Formula	Symmetry	System	Theory	Remark	Result
TiV2Se6	C2/m	sheet, 1 layer	HSE06+D3(BJ)	doubtful: the cells may be in different spin or electronic states, so their differences needn't come from the stated change	electronic density of states near the Fermi level (within about 0.2 eV) 0.143 states/eV per atom; degree of spin polarisation around EF 29.36 %; largest local spin magnetic moment μ_spin 1.681 μ_B
IrBi2(001)	C2/m, monoclinic	d_slab = 5.8 Å	r²SCAN	doubtful: the cells may differ in a second way, such as a distortion that only some of them made, so their differences needn't come from the stated change	electronic density of states near the Fermi level (within about 0.2 eV) 0.747 states/eV per atom